Relaxed structures from a DFT study of these cases:
- N on O's site with added F near the interface of amorphous HfO2 on amorphous In2O3
- N on O's site near the interface of amorphous HfO2 on amorphous In2O3

They can include metastable forms and reference structures, such as a clean host or a free molecule. Learned potentials proposed many of the starting structures, and made any amorphous part.

A periodic cell (FHf40In52NO157), relaxed in r2SCAN:
251
Lattice="11 0 0 0 11 0 0 0 26.2338" pbc="T T T"
O 10.911 9.499 0
Hf 7.739 8.159 0.193
O 5.867 9.486 0.229
Hf 5.55 5.515 0.292
O 9.544 7.171 0.262
O 10.998 4.584 0.386
O 1.09 0.844 0.548
O 3.877 6.495 0.532
In 9.86 0.239 0.608
In 1.803 5.717 0.585
O 7.753 0.875 0.723
O 2.731 3.697 0.977
O 2.818 9.679 1.102
In 5.747 0.361 1.359
In 0.776 2.922 1.391
In 4.363 8.323 1.435
O 3.795 1.285 1.567
O 6.501 7.244 1.655
O 8.675 9.353 1.656
O 9.921 1.997 1.858
In 10.711 8.34 1.894
In 7.941 2.865 2.011
O 5.571 4.636 2.069
O 1.49 7.265 2.089
In 2.137 0.158 2.425
O 6.104 2.038 2.613
In 4.189 3.087 2.668
O 1.006 4.767 2.877
O 8.241 4.707 3.047
O 0.198 10.204 3.054
O 5.621 10.151 3.171
O 1.382 1.961 3.269
In 7.474 9.138 3.304
In 6.483 5.938 3.436
O 4.249 7.495 3.403
In 10.145 5.35 3.606
O 9.981 7.466 3.732
In 2.352 6.448 3.785
In 10.298 1.419 3.875
O 8.254 1.958 4.053
O 3.491 4.514 4.157
In 6.334 0.927 4.525
O 7.126 7.566 4.52
O 2.682 10.545 4.458
O 4.337 1.991 4.608
In 1.56 3.614 4.643
O 10.415 3.418 4.726
In 4.228 9.036 4.854
O 7.876 10.396 4.911
In 0.794 9.599 5.026
O 2.224 8.046 5.292
In 8.286 3.567 5.45
O 6.397 4.99 5.39
O 1.245 5.59 5.55
O 10.704 0.468 5.664
O 9.208 5.484 5.669
In 8.926 7.514 5.661
In 4.784 3.693 5.789
In 3.19 0.869 6.08
O 5.096 10.674 6.119
O 6.678 2.368 6.173
O 1.82 2.561 6.418
O 10.344 8.892 6.448
O 4.605 7.889 6.638
In 8.974 10.575 6.624
In 10.725 4.928 7.017
In 2.603 6.7 6.983
In 5.995 6.309 7.108
O 4.157 5.169 7.209
O 7.534 7.862 7.212
O 4.196 2.312 7.44
O 9.6 3.082 7.388
In 0.317 1.567 7.506
O 1.886 10.889 7.513
In 5.982 1.319 7.816
In 5.731 9.291 7.87
O 7.405 10.752 8.048
O 1.533 4.997 8.121
O 10.095 6.545 8.244
O 10.119 0.064 8.361
In 2.932 3.571 8.508
In 0.284 9.156 8.518
O 7.253 5.159 8.571
O 1.737 7.663 8.61
O 4.723 10.883 8.963
In 8.254 7.131 9.089
O 5.854 7.638 9.17
O 1.462 2.147 9.327
In 8.62 3.449 9.287
In 2.651 0.287 9.5
O 6.594 2.399 9.524
In 0.671 6.063 9.701
O 9.495 8.829 9.715
O 10.364 4.394 9.886
In 8.662 10.803 9.978
O 3.972 4.298 10.125
In 5.972 4.522 10.141
O 1.281 9.928 10.259
O 9.311 1.818 10.586
In 5.647 0.815 10.802
O 6.754 10.027 10.821
In 0.313 2.977 11.025
O 3.673 1.265 11.062
O 7.858 7.216 11.192
In 5.797 8.066 11.218
O 7.735 4.239 11.27
O 0.318 7.172 11.414
O 1.616 4.868 11.485
O 5.606 5.921 11.723
In 9.539 8.261 11.877
In 1.713 8.68 11.859
In 3.615 5.245 12.048
O 3.655 7.797 11.984
O 9.096 10.348 12.079
In 8.306 2.596 12.41
O 6.73 1.227 12.493
F 2.099 10.696 12.608
O 0.944 1.836 12.68
O 10.16 3.747 12.821
In 7.615 5.75 12.792
In 3.091 1.948 12.918
In 0.173 5.556 12.996
O 4.438 3.491 13.076
In 10.669 0.061 13.247
O 5.937 8.755 13.225
O 0.055 8.999 13.332
In 7.275 10.347 13.286
O 9.404 6.749 13.426
N 3.1 8.254 13.464
O 9.315 1.571 13.988
O 7.246 3.62 14.165
O 1.514 4.074 14.218
O 3.982 5.753 14.165
O 3.845 0.85 14.493
O 6.489 6.206 14.514
Hf 0.168 2.684 14.582
Hf 4.812 7.666 14.596
In 2.461 10.214 14.636
Hf 5.313 4.189 14.813
O 0.706 6.456 14.826
O 8.677 9.233 14.751
O 0.7 0.571 15.031
O 6.96 0.385 15.171
Hf 10.449 8.07 15.17
Hf 2.381 5.507 15.531
Hf 7.99 2.241 15.589
O 9.705 3.659 15.627
O 1.267 8.861 15.662
O 3.554 3.781 15.919
O 6.086 8.372 15.989
Hf 4.949 0.567 16.213
O 5.934 2.591 16.236
O 3.41 7.157 16.229
O 3.809 9.816 16.229
O 9.225 6.524 16.261
O 9.217 0.866 16.55
Hf 7.188 6.855 16.502
Hf 8.148 10.116 16.519
O 0.914 2.466 16.581
O 5.77 5.301 16.66
O 10.122 9.409 16.905
Hf 9.431 4.739 17.277
Hf 2.409 8.566 17.307
Hf 0.162 0.748 17.35
O 1.786 5.057 17.391
O 8.084 3.222 17.463
O 6.307 10.721 17.486
O 3.7 1.195 17.633
Hf 2.599 3.1 17.653
O 7.907 8.374 17.763
O 1.522 10.376 17.942
Hf 6.285 3.973 17.998
O 0.735 7.492 18.086
O 7.676 5.61 18.255
O 4.431 3.479 18.54
O 10.647 4.459 18.777
Hf 10.036 8.609 18.824
O 8.53 10.388 18.802
O 1.54 1.668 18.93
O 10.142 1.537 19.01
Hf 6.625 9.654 19.118
O 3.236 9.015 19.179
Hf 1.259 5.839 19.34
Hf 2.96 0.135 19.357
O 5.886 7.814 19.363
O 2.161 3.885 19.64
O 3.207 6.237 19.591
O 9.106 7.193 19.889
O 5.006 10.703 19.896
Hf 0.278 2.926 20.106
O 6.177 4.458 20.086
Hf 7.189 6.393 20.218
O 10.535 9.902 20.27
Hf 8.994 0.591 20.403
Hf 4.123 3.674 20.51
Hf 4.071 7.661 20.506
O 7.244 1.787 20.573
O 0.54 7.444 20.609
O 3.712 1.7 20.762
O 7.229 10.225 21.043
O 0.328 4.923 21.17
O 1.979 10.738 21.198
O 9.623 2.482 21.315
O 8.477 5.125 21.288
Hf 5.661 0.769 21.51
O 5.527 6.648 21.522
Hf 0.895 9.095 21.731
Hf 7.487 3.477 21.81
Hf 9.945 6.529 21.819
O 1.129 2.463 21.974
O 3.24 4.721 21.978
O 7.847 7.585 21.98
O 2.826 8.044 22.044
O 5.412 2.844 22.14
O 9.359 0.12 22.362
O 10.053 8.52 22.634
O 4.298 10.921 22.712
Hf 2.514 1.059 22.801
Hf 8.088 9.553 22.864
Hf 1.356 4.445 22.999
O 6.51 4.768 23.198
O 0.677 6.459 23.197
Hf 10.274 1.776 23.26
Hf 6.551 6.787 23.38
O 6.825 0.308 23.499
O 8.255 2.764 23.491
Hf 4.485 4.388 23.6
O 6.205 8.817 23.63
O 0.854 0.582 23.795
O 3.033 2.815 23.8
O 1.198 9.025 23.815
O 9.226 6.281 23.885
O 10.793 3.648 23.983
O 4.625 6.416 24.006
Hf 2.67 7.298 24.01
O 2.533 5.224 24.49
Hf 5.069 10.297 24.516
Hf 10.505 7.867 24.677
O 3.174 0.423 24.85
O 8.619 9.019 24.788
O 3.565 8.909 24.899
O 9.402 1.112 24.999
Hf 7.473 1.756 25.074
In 9.423 4.726 25.288
O 6.929 6.552 25.434
O 4.997 3.888 25.507
Hf 1.822 10.082 25.543
O 5.516 1.136 25.554
O 1.309 7.368 25.598
In 3.562 2.244 25.857
O 7.876 3.576 26.158

A periodic cell (FHf40In52NO157, charge +1, net moment 1 μB), relaxed in r2SCAN:
251
Lattice="11 0 0 0 11 0 0 0 26.2338" pbc="T T T"
O 9.553 7.146 0.243
Hf 7.746 8.137 0.204
O 5.873 9.469 0.224
Hf 5.575 5.502 0.324
O 0.036 4.572 0.373
O 3.898 6.482 0.516
In 9.875 0.239 0.619
O 1.089 0.827 0.559
In 1.825 5.714 0.577
O 7.764 0.867 0.729
O 2.746 3.688 0.982
O 2.821 9.67 1.105
In 5.756 0.346 1.367
In 0.787 2.923 1.416
In 4.362 8.307 1.441
O 3.801 1.269 1.571
O 6.506 7.197 1.632
O 8.676 9.323 1.664
O 9.927 1.994 1.871
In 10.72 8.324 1.902
In 7.949 2.863 2.035
O 5.574 4.618 2.094
O 1.506 7.251 2.077
In 2.139 0.146 2.443
O 6.108 2.025 2.616
In 4.188 3.067 2.69
O 1.005 4.757 2.891
O 8.26 4.723 3.023
O 0.194 10.195 3.051
O 5.626 10.144 3.181
O 1.389 1.953 3.282
In 7.492 9.159 3.334
O 4.251 7.489 3.406
In 6.502 5.924 3.451
In 10.152 5.348 3.64
In 2.35 6.43 3.788
O 10.026 7.473 3.765
In 10.297 1.414 3.895
O 8.25 1.965 4.069
O 3.485 4.498 4.17
In 6.327 0.934 4.544
O 7.156 7.558 4.507
O 2.658 10.541 4.495
O 4.339 1.974 4.631
O 10.413 3.405 4.741
In 1.554 3.605 4.667
In 4.206 9.028 4.861
O 7.858 10.411 4.948
In 0.758 9.566 5.026
O 2.21 8.031 5.278
O 6.399 4.981 5.406
In 8.294 3.551 5.494
O 1.231 5.579 5.568
O 10.694 0.457 5.685
O 9.206 5.476 5.68
In 8.929 7.506 5.692
In 4.78 3.688 5.804
In 3.175 0.852 6.125
O 6.68 2.354 6.204
O 5.072 10.66 6.156
O 1.816 2.546 6.439
O 10.331 8.893 6.48
O 4.575 7.882 6.648
In 8.963 10.557 6.661
In 2.58 6.715 6.994
In 10.714 4.95 7.055
In 5.977 6.306 7.126
O 4.136 5.169 7.214
O 7.51 7.868 7.204
O 9.596 3.094 7.409
In 0.303 1.575 7.522
O 4.188 2.316 7.457
O 1.857 10.878 7.605
In 5.967 1.326 7.85
In 5.688 9.293 7.877
O 7.38 10.743 8.1
O 1.526 5.03 8.153
O 10.028 6.528 8.29
O 10.097 0.092 8.396
In 2.927 3.593 8.517
O 7.222 5.153 8.598
O 1.676 7.703 8.588
In 0.31 9.246 8.599
O 4.688 10.899 9.01
In 8.186 7.161 9.117
O 5.876 7.646 9.168
O 1.462 2.156 9.342
In 8.617 3.487 9.302
In 2.608 0.285 9.595
O 6.584 2.384 9.569
In 0.654 6.114 9.719
O 9.469 8.858 9.707
O 10.362 4.41 9.911
In 8.605 10.822 9.988
O 3.962 4.28 10.153
In 5.958 4.498 10.179
O 1.252 9.963 10.476
O 9.294 1.828 10.604
In 5.59 0.818 10.826
O 6.655 9.995 10.941
In 0.319 2.976 11.013
O 3.622 1.24 11.174
O 7.799 7.302 11.242
In 5.598 8.03 11.224
O 7.753 4.267 11.282
O 1.587 4.82 11.491
O 0.332 7.188 11.463
O 3.504 7.547 11.529
O 5.642 5.908 11.76
In 9.542 8.284 11.817
In 3.573 5.427 11.976
In 1.837 8.636 12.049
O 9.017 10.369 12.072
In 8.257 2.6 12.393
O 6.655 1.261 12.524
O 0.949 1.769 12.666
O 10.169 3.732 12.84
In 7.57 5.801 12.795
In 3.085 2.116 12.945
In 0.163 5.549 12.949
F 2.283 10.559 13.042
In 10.664 0.079 13.117
O 4.395 3.679 13.094
In 7.148 10.304 13.204
O 5.542 8.893 13.267
O 10.93 9.023 13.327
O 9.388 6.746 13.426
O 9.27 1.59 13.96
O 7.222 3.687 14.176
O 1.542 4.034 14.224
O 3.914 5.982 14.209
N 2.433 8.28 14.238
Hf 0.104 2.714 14.538
O 6.465 6.276 14.556
O 3.782 1.19 14.672
O 8.488 9.106 14.712
Hf 5.304 4.349 14.791
O 0.633 6.406 14.84
Hf 4.636 7.932 14.804
O 0.445 0.609 15.047
Hf 10.294 7.985 15.033
O 6.952 0.375 15.138
O 1.561 8.713 15.243
In 2.313 10.796 15.179
Hf 2.353 5.505 15.534
Hf 7.979 2.27 15.554
O 9.697 3.652 15.642
O 3.574 3.877 15.946
O 3.935 9.77 15.989
O 6.056 8.4 16.11
Hf 5.063 0.659 16.193
O 5.945 2.613 16.231
O 9.19 6.494 16.24
O 3.373 7.113 16.449
O 9.176 0.862 16.545
Hf 7.156 6.846 16.486
Hf 8.144 10.099 16.457
O 0.944 2.448 16.567
O 5.753 5.32 16.699
O 10.17 9.307 16.721
Hf 9.419 4.742 17.298
Hf 0.089 0.828 17.367
O 1.729 5.03 17.392
Hf 2.38 8.532 17.375
O 8.081 3.223 17.456
O 1.609 10.456 17.473
O 6.359 10.769 17.501
O 3.74 1.155 17.625
Hf 2.613 3.123 17.645
O 7.95 8.388 17.738
Hf 6.292 3.974 18.003
O 0.751 7.531 18.053
O 7.683 5.614 18.258
O 4.444 3.442 18.539
Hf 9.982 8.606 18.747
O 10.635 4.468 18.799
O 8.611 10.375 18.76
O 1.534 1.615 18.934
O 10.11 1.608 19.007
O 3.166 9.075 19.143
Hf 6.674 9.65 19.096
O 5.902 7.825 19.322
Hf 3.019 0.181 19.368
Hf 1.27 5.822 19.352
O 2.18 3.874 19.624
O 3.199 6.3 19.562
O 9.103 7.223 19.875
O 5.024 10.625 19.928
Hf 0.287 2.932 20.13
O 6.176 4.456 20.086
O 10.638 9.897 20.138
Hf 7.193 6.395 20.224
Hf 9.002 0.599 20.397
Hf 4.162 3.648 20.519
Hf 4.099 7.696 20.49
O 7.262 1.778 20.562
O 0.558 7.404 20.597
O 3.759 1.668 20.717
O 7.294 10.219 21.003
O 0.351 4.898 21.169
O 2.001 10.743 21.193
O 9.636 2.475 21.329
O 8.497 5.115 21.253
Hf 5.701 0.738 21.537
O 5.519 6.675 21.489
Hf 0.912 9.084 21.69
Hf 7.504 3.473 21.809
Hf 9.96 6.517 21.815
O 1.152 2.449 21.972
O 3.256 4.696 21.96
O 7.852 7.564 21.979
O 2.837 8.062 22.01
O 5.427 2.816 22.133
O 9.41 0.092 22.324
O 10.067 8.513 22.592
O 4.301 10.928 22.717
Hf 2.512 1.043 22.827
Hf 8.108 9.541 22.857
Hf 1.372 4.428 23.009
O 6.504 4.78 23.148
O 0.702 6.451 23.178
Hf 10.275 1.766 23.277
Hf 6.539 6.796 23.384
O 6.838 0.304 23.453
O 8.254 2.756 23.49
Hf 4.489 4.388 23.607
O 6.204 8.827 23.592
O 0.857 0.587 23.822
O 3.04 2.81 23.801
O 1.201 9.03 23.79
O 9.261 6.269 23.869
O 10.799 3.639 23.978
O 4.615 6.426 23.958
Hf 2.669 7.302 23.988
O 2.552 5.222 24.481
Hf 5.071 10.284 24.521
Hf 10.516 7.865 24.664
O 8.617 8.988 24.768
O 3.18 0.416 24.862
O 3.568 8.906 24.885
O 9.392 1.08 24.989
Hf 7.479 1.765 25.094
In 9.445 4.743 25.311
O 6.93 6.538 25.414
O 5.533 1.119 25.545
O 5.023 3.883 25.5
O 1.321 7.37 25.582
Hf 1.821 10.072 25.553
In 3.578 2.239 25.868
O 7.899 3.57 26.162
O 10.905 9.484 26.227

A periodic cell (FHf40In52NO157, charge +1, net moment 1 μB), relaxed in r2SCAN:
251
Lattice="11 0 0 0 11 0 0 0 26.2338" pbc="T T T"
O 10.895 9.485 0.001
Hf 7.73 8.133 0.213
O 5.846 9.469 0.246
Hf 5.569 5.492 0.313
O 9.536 7.145 0.261
O 10.998 4.571 0.416
O 3.884 6.463 0.513
In 9.845 0.225 0.626
O 1.076 0.83 0.553
In 1.809 5.7 0.606
O 7.743 0.862 0.736
O 2.733 3.682 0.977
O 2.807 9.686 1.099
In 5.735 0.345 1.379
In 0.78 2.898 1.396
In 4.32 8.294 1.422
O 3.792 1.28 1.58
O 6.487 7.189 1.62
O 8.677 9.33 1.663
O 9.918 1.979 1.878
In 10.742 8.328 1.892
In 7.943 2.863 2.03
O 5.582 4.607 2.083
O 1.543 7.274 2.08
In 2.139 0.152 2.442
O 6.111 2.02 2.626
In 4.198 3.072 2.692
O 1.049 4.772 2.884
O 8.27 4.734 2.98
O 0.212 10.19 3.057
O 5.614 10.167 3.212
O 1.39 1.957 3.273
In 7.474 9.189 3.318
In 6.512 5.929 3.425
O 4.263 7.503 3.401
In 10.166 5.315 3.579
O 10.085 7.438 3.73
In 2.368 6.449 3.8
In 10.301 1.423 3.902
O 8.262 2.006 4.079
O 3.52 4.514 4.172
O 7.192 7.562 4.461
O 2.688 10.563 4.493
In 6.344 0.96 4.554
O 4.356 2.001 4.643
In 1.596 3.603 4.65
O 10.455 3.417 4.737
In 4.237 9.049 4.852
O 7.895 10.446 4.909
In 0.808 9.592 5.029
O 2.251 8.048 5.301
O 6.43 5.005 5.388
In 8.317 3.572 5.507
O 9.252 5.473 5.65
O 1.308 5.579 5.576
In 8.999 7.506 5.6
O 10.718 0.463 5.682
In 4.808 3.721 5.814
In 3.211 0.868 6.129
O 6.7 2.389 6.211
O 5.102 10.684 6.159
O 1.838 2.551 6.437
O 10.384 8.892 6.459
O 4.629 7.915 6.648
In 8.982 10.534 6.637
In 10.783 4.922 6.996
In 2.634 6.731 7.014
In 6.06 6.353 7.088
O 7.633 7.899 7.114
O 4.212 5.205 7.253
O 9.644 3.09 7.401
In 0.339 1.568 7.522
O 4.222 2.335 7.454
O 1.895 10.872 7.604
In 6.013 1.364 7.864
In 5.733 9.33 7.867
O 1.587 5.018 8.146
O 7.408 10.761 8.062
O 10.12 6.476 8.257
O 10.115 0.093 8.37
In 2.972 3.586 8.536
In 0.328 9.246 8.545
O 7.306 5.133 8.557
O 1.693 7.702 8.611
In 8.309 7.155 9.019
O 4.729 10.956 9.015
O 6.081 7.632 9.065
In 8.669 3.476 9.299
O 1.522 2.135 9.361
In 2.664 0.276 9.6
O 6.632 2.397 9.59
In 0.684 6.049 9.711
O 9.515 8.855 9.704
O 10.42 4.34 9.935
In 8.652 10.825 9.97
In 6.025 4.556 10.136
O 4.054 4.125 10.203
O 1.181 10.073 10.437
O 9.32 1.808 10.628
O 3.904 8.344 10.77
In 5.583 0.852 10.852
O 6.757 10.082 10.862
In 0.352 2.885 11.052
In 5.952 8.08 11.14
O 7.912 7.194 11.174
O 3.593 1.056 11.349
O 7.779 4.287 11.297
N 3.132 7.379 11.289
O 0.193 7.093 11.423
O 1.612 4.743 11.519
O 5.66 5.976 11.716
In 1.621 8.654 11.85
In 9.523 8.272 11.862
In 3.627 5.331 11.97
O 9.026 10.317 12.083
In 8.273 2.621 12.396
O 6.672 1.285 12.537
O 0.953 1.614 12.73
In 7.583 5.793 12.829
O 10.208 3.676 12.855
In 0.132 5.52 12.931
In 3.046 2.186 13.014
O 4.444 3.666 13.137
O 5.778 8.807 13.207
In 7.191 10.365 13.245
In 10.496 0.044 13.301
O 0.157 9.061 13.309
O 9.386 6.804 13.48
F 3.063 9.027 13.565
O 9.238 1.602 13.999
O 3.908 6.069 14.139
O 7.246 3.728 14.181
O 1.581 3.959 14.229
O 3.629 0.997 14.602
Hf 0.129 2.677 14.597
O 6.463 6.27 14.58
O 0.731 6.454 14.709
O 8.752 9.327 14.697
Hf 5.334 4.383 14.825
Hf 4.724 8.012 14.768
In 2.255 10.475 15.023
O 0.48 0.554 15.114
O 6.921 0.4 15.152
Hf 10.416 8.048 15.151
Hf 2.381 5.533 15.503
Hf 7.953 2.279 15.58
O 9.703 3.671 15.644
O 1.243 8.792 15.686
O 3.585 3.902 15.934
O 6.253 8.485 15.934
O 3.99 9.734 15.956
Hf 4.978 0.646 16.179
O 5.912 2.642 16.196
O 9.227 6.541 16.272
O 3.377 7.185 16.328
Hf 7.195 6.86 16.518
Hf 8.111 10.124 16.501
O 9.144 0.895 16.571
O 0.905 2.438 16.594
O 5.744 5.369 16.73
O 10.093 9.431 16.906
Hf 9.418 4.741 17.305
Hf 0.092 0.761 17.402
O 1.707 5.067 17.356
Hf 2.266 8.462 17.407
O 8.054 3.243 17.46
O 6.272 10.755 17.487
O 3.698 1.179 17.598
Hf 2.576 3.138 17.64
O 1.62 10.437 17.729
O 7.898 8.387 17.781
Hf 6.264 3.992 18.018
O 0.64 7.481 18.111
O 7.685 5.62 18.268
O 4.416 3.447 18.538
O 10.617 4.441 18.801
Hf 9.924 8.627 18.822
O 8.501 10.405 18.803
O 1.514 1.654 18.939
O 10.099 1.561 19.033
Hf 6.591 9.677 19.122
O 3.167 9.053 19.175
O 5.859 7.832 19.337
Hf 2.956 0.152 19.35
Hf 1.212 5.819 19.38
O 3.138 6.319 19.518
O 2.15 3.893 19.618
O 9.067 7.204 19.914
O 4.979 10.69 19.914
Hf 0.262 2.914 20.135
O 6.146 4.464 20.084
Hf 7.159 6.402 20.24
O 10.541 9.909 20.22
Hf 8.957 0.602 20.427
Hf 4.119 3.641 20.52
Hf 4.043 7.682 20.497
O 7.221 1.788 20.579
O 0.522 7.415 20.634
O 3.695 1.683 20.759
O 7.216 10.222 21.044
O 0.313 4.898 21.177
O 1.958 10.737 21.188
O 9.605 2.475 21.338
O 8.458 5.117 21.276
Hf 5.652 0.755 21.545
O 5.488 6.671 21.499
Hf 0.877 9.087 21.727
Hf 7.472 3.476 21.828
Hf 9.923 6.517 21.841
O 1.117 2.453 21.98
O 3.224 4.712 21.953
O 7.818 7.571 21.999
O 2.802 8.052 22.033
O 5.394 2.829 22.143
O 9.35 0.105 22.363
O 10.033 8.513 22.626
O 4.273 10.908 22.72
Hf 2.494 1.046 22.811
Hf 8.069 9.545 22.881
Hf 1.345 4.429 23.016
O 6.476 4.781 23.165
O 0.675 6.445 23.194
Hf 10.252 1.768 23.286
Hf 6.503 6.797 23.39
O 6.801 0.31 23.489
O 8.231 2.759 23.504
Hf 4.458 4.389 23.603
O 6.178 8.826 23.627
O 0.836 0.574 23.808
O 3.014 2.811 23.794
O 1.176 9.018 23.815
O 9.239 6.264 23.89
O 10.781 3.637 24
O 4.585 6.426 23.972
Hf 2.64 7.294 24.01
O 2.529 5.212 24.485
Hf 5.046 10.29 24.535
Hf 10.492 7.859 24.682
O 8.597 8.997 24.791
O 3.161 0.428 24.855
O 3.54 8.906 24.903
O 9.379 1.094 25.009
Hf 7.455 1.759 25.1
In 9.424 4.738 25.327
O 6.919 6.537 25.413
O 5.006 3.877 25.492
Hf 1.801 10.091 25.548
O 5.508 1.121 25.566
O 1.289 7.341 25.601
In 3.566 2.242 25.864
O 7.869 3.573 26.168

A periodic cell (FHf40In52NO157, charge +2), relaxed in r2SCAN:
251
Lattice="11 0 0 0 11 0 0 0 26.2338" pbc="T T T"
O 10.897 9.491 0.004
Hf 7.73 8.139 0.217
O 5.841 9.47 0.248
Hf 5.566 5.496 0.311
O 9.533 7.154 0.27
O 10.984 4.58 0.437
O 1.079 0.835 0.547
O 3.88 6.464 0.52
In 9.838 0.228 0.619
In 1.802 5.707 0.628
O 7.739 0.871 0.733
O 2.731 3.688 0.976
O 2.806 9.693 1.095
In 5.734 0.349 1.376
In 0.782 2.895 1.381
In 4.313 8.299 1.415
O 3.795 1.286 1.577
O 6.498 7.194 1.629
O 8.682 9.348 1.66
O 9.925 1.982 1.867
In 10.747 8.346 1.893
In 7.947 2.854 2.025
O 5.584 4.614 2.082
O 1.548 7.295 2.096
In 2.145 0.158 2.436
O 6.112 2.026 2.625
In 4.2 3.079 2.685
O 1.058 4.793 2.886
O 8.247 4.69 3.082
O 0.22 10.201 3.074
O 5.629 10.172 3.212
O 1.397 1.965 3.269
In 7.487 9.186 3.315
In 6.481 5.949 3.43
O 4.273 7.502 3.4
In 10.169 5.328 3.566
O 10.056 7.443 3.712
In 2.376 6.46 3.81
In 10.319 1.416 3.89
O 8.28 1.962 4.06
O 3.525 4.524 4.173
In 6.358 0.953 4.536
O 7.174 7.574 4.478
O 2.714 10.558 4.477
O 4.359 2.009 4.633
In 1.6 3.612 4.642
O 10.455 3.426 4.725
In 4.261 9.051 4.845
O 7.905 10.416 4.93
In 0.838 9.608 5.042
O 2.268 8.054 5.331
In 8.31 3.604 5.415
O 6.415 5.027 5.389
O 1.321 5.587 5.585
In 8.995 7.524 5.588
O 10.74 0.469 5.681
O 9.258 5.493 5.664
In 4.808 3.727 5.806
In 3.225 0.88 6.1
O 5.14 10.703 6.139
O 6.711 2.418 6.167
O 1.852 2.568 6.436
O 10.408 8.882 6.468
O 4.654 7.921 6.643
In 9.016 10.549 6.634
In 10.791 4.918 6.983
In 2.639 6.724 7.031
In 6.067 6.352 7.077
O 7.643 7.903 7.135
O 4.218 5.204 7.273
O 9.672 3.089 7.405
In 0.349 1.574 7.514
O 4.236 2.333 7.45
O 1.918 10.869 7.552
In 6.042 1.359 7.798
In 5.799 9.332 7.821
O 7.449 10.774 8.069
O 1.583 5.02 8.155
O 10.164 6.484 8.272
O 10.155 0.07 8.373
In 2.978 3.591 8.516
In 0.337 9.201 8.53
O 7.321 5.152 8.559
O 1.764 7.682 8.706
In 8.338 7.135 9.01
O 4.765 10.939 8.96
O 6.057 7.643 9.073
In 8.678 3.468 9.28
O 1.537 2.141 9.354
In 2.699 0.297 9.518
O 6.641 2.42 9.526
In 0.672 6.011 9.746
O 9.532 8.836 9.739
O 10.415 4.319 9.985
In 8.708 10.815 9.985
In 6.017 4.562 10.11
O 4.048 4.112 10.214
O 1.214 10.099 10.347
O 9.313 1.803 10.613
In 5.625 0.872 10.753
O 3.925 8.445 10.8
O 6.764 10.076 10.851
In 0.358 2.839 11.072
In 6.058 8.059 11.123
O 7.945 7.113 11.166
N 3.157 7.58 11.198
O 3.644 0.978 11.288
O 7.733 4.273 11.306
O 1.63 4.829 11.513
O 0.221 7.122 11.455
O 5.609 6.007 11.688
In 1.497 8.774 11.843
In 9.495 8.245 11.9
In 3.628 5.29 11.996
O 8.983 10.294 12.124
In 8.285 2.61 12.375
O 6.634 1.325 12.489
O 1.059 1.706 12.76
O 10.201 3.679 12.844
In 3.126 2.105 12.936
In 7.569 5.739 12.864
In 0.14 5.52 12.967
O 5.72 8.792 13.145
O 4.444 3.647 13.152
In 7.065 10.398 13.185
O 0.124 9.02 13.371
O 9.361 6.774 13.501
F 3.016 8.97 13.488
In 10.151 10.823 13.741
O 9.226 1.642 14.003
O 3.844 6.102 14.077
O 7.25 3.732 14.191
O 1.516 4.073 14.251
Hf 0.17 2.671 14.546
O 3.659 0.956 14.565
O 6.396 6.257 14.583
O 8.792 9.368 14.691
O 0.711 6.469 14.766
Hf 4.734 7.99 14.771
Hf 5.332 4.346 14.85
In 2.265 10.451 14.955
O 6.92 0.38 15.127
O 0.506 0.551 15.136
Hf 10.43 7.988 15.226
Hf 2.377 5.54 15.514
Hf 7.962 2.274 15.594
O 9.707 3.635 15.653
O 1.254 8.811 15.704
O 3.575 3.901 15.924
O 6.326 8.495 15.859
O 4.005 9.714 15.901
Hf 4.971 0.636 16.174
O 5.908 2.627 16.185
O 9.185 6.505 16.273
O 3.411 7.19 16.324
O 9.156 0.846 16.54
Hf 8.074 10.091 16.527
O 0.934 2.445 16.569
Hf 7.178 6.842 16.552
O 5.742 5.338 16.747
O 10.052 9.342 16.906
Hf 9.411 4.706 17.306
Hf 0.119 0.792 17.411
O 1.723 5.072 17.368
Hf 2.276 8.46 17.419
O 8.05 3.207 17.479
O 6.255 10.736 17.482
O 3.677 1.156 17.576
Hf 2.575 3.144 17.648
O 7.854 8.363 17.802
O 1.578 10.417 17.783
Hf 6.269 3.971 18.049
O 0.643 7.472 18.089
O 7.682 5.594 18.285
O 4.42 3.413 18.544
O 10.623 4.436 18.791
O 8.492 10.396 18.79
O 1.515 1.671 18.93
Hf 9.936 8.62 18.854
O 10.095 1.568 19.024
Hf 6.577 9.675 19.143
O 3.194 9.062 19.166
O 5.844 7.832 19.349
Hf 2.952 0.153 19.363
Hf 1.208 5.821 19.38
O 3.126 6.339 19.504
O 2.153 3.9 19.624
O 9.053 7.205 19.919
O 4.98 10.711 19.915
Hf 0.258 2.921 20.142
O 6.129 4.466 20.095
O 10.521 9.925 20.24
Hf 7.148 6.403 20.254
Hf 8.955 0.601 20.423
Hf 4.112 3.636 20.529
Hf 4.032 7.682 20.509
O 7.217 1.794 20.576
O 0.498 7.44 20.609
O 3.677 1.683 20.775
O 7.218 10.223 21.045
O 0.307 4.907 21.171
O 1.949 10.735 21.183
O 9.602 2.473 21.335
O 8.454 5.116 21.277
O 5.477 6.677 21.508
Hf 5.654 0.76 21.558
Hf 0.868 9.093 21.74
Hf 7.468 3.478 21.834
Hf 9.914 6.52 21.847
O 1.114 2.459 21.979
O 3.223 4.721 21.951
O 7.812 7.569 22.005
O 2.784 8.054 22.035
O 5.39 2.828 22.149
O 9.338 0.114 22.365
O 10.025 8.516 22.631
O 4.267 10.902 22.716
Hf 2.496 1.052 22.809
Hf 8.068 9.549 22.887
Hf 1.343 4.434 23.016
O 6.47 4.787 23.163
O 0.674 6.452 23.182
Hf 10.251 1.769 23.286
Hf 6.495 6.804 23.4
O 6.795 0.32 23.484
O 8.233 2.772 23.509
Hf 4.453 4.396 23.606
O 6.177 8.834 23.628
O 0.833 0.572 23.799
O 3.01 2.816 23.791
O 1.168 9.017 23.825
O 9.24 6.266 23.895
O 10.785 3.639 24.006
O 4.58 6.431 23.983
Hf 2.631 7.295 24.018
O 2.525 5.214 24.483
Hf 5.04 10.292 24.535
Hf 10.486 7.861 24.691
O 3.159 0.436 24.849
O 8.596 9.005 24.796
O 3.533 8.911 24.905
O 9.373 1.098 25.005
Hf 7.45 1.768 25.099
In 9.425 4.734 25.325
O 6.916 6.545 25.417
O 5.006 3.879 25.492
Hf 1.798 10.102 25.545
O 5.505 1.123 25.564
O 1.279 7.329 25.606
In 3.567 2.247 25.862
O 7.866 3.581 26.177
